Calculated properties

Task: estimate the r2SCAN result for hexagonal Cr3CuScO8 (P6_3mc, No. 186).
Answer: magnetic moment per atom 0.46 μB/atom

Task: estimate the revPBE result for monoclinic Cr2F5 (C2/c, No. 15) (ε = -2.25% along [010], all other strain components zero).
Answer: magnetic moment per atom 1.00 μB/atom

Task: estimate the PBE+D3(BJ) result for hexagonal WReS4 (P-6m2, No. 187) (lattice fixed to that of TaWS4).
Answer: magnetic moment per atom 0.08 μB/atom

Task: estimate the LDA+U result for monoclinic CrKO2 (C2/m, No. 12).
Answer: magnetic moment per atom 0.00 μB/atom

Q: What does PBE+rVV10L give for trigonal Co2Rh (P-3m1, No. 164)?
A: The magnetic moment per atom is 1.15 μB/atom.

Q: What does PBE give for orthorhombic NiFeB2 (Amm2, No. 38)?
A: The magnetic moment per atom is 0.30 μB/atom.

Task: estimate the PBE result for tetragonal PdRuMn6N2 (P4/mmm, No. 123) ((001)-plane biaxial strain: +1.5%) (remark: doubtful).
Answer: magnetic moment per atom 1.26 μB/atom

Task: estimate the PBE result for rhombohedral HfFe2CaO6 (R32, No. 155).
Answer: magnetic moment per atom 0.60 μB/atom

Task: estimate the PBE result for trigonal Sn2VSe6 (P-3m1, No. 164).
Answer: magnetic moment per atom 0.13 μB/atom

In the lab, RuSrO3 (orthorhombic perovskite, Pnma) shows a saturation moment per atom of 0.28 μB.
Q: What does BLYP give for cubic RuSrO3?
A: The magnetic moment per atom is 0.40 μB/atom.

Q: What does PBE give for trigonal VW3S6Se2 (P3m1, No. 156)?
A: The magnetic moment per atom is 0.07 μB/atom.

Q: What does PBEsol give for tetragonal Cr2ZrN3 (I4/mmm, No. 139) (remark: not the ground state)?
A: The magnetic moment per atom is 0.88 μB/atom.

Task: estimate the PBE result for orthorhombic Co4NbTi (Pmma, No. 51) ((010)-plane biaxial strain: +2.4%).
Answer: magnetic moment per atom 0.27 μB/atom

Q: What does PBEsol give for cubic Co2Hf (Fd-3m, No. 227) (remark: doubtful)?
A: The magnetic moment per atom is 0.21 μB/atom.

Task: estimate the LDA result for layered Li2MnO3 (C2/m) (+3% biaxial strain in the (001) plane, other dimensions held).
Answer: magnetic moment per atom 0.00 μB/atom

Task: estimate the HSEsol result for Mn4O3S3 (R32).
Answer: magnetic moment per atom 0.00 μB/atom